First-principles data

formula	case	theory	remark	conduction band minimum below the vacuum level [eV]
dittmarite-type KH$_{2}$MnPO$_{5}$	(1 0 0) surface, 8.5 Å film	PBEsol	not the ground state	2.52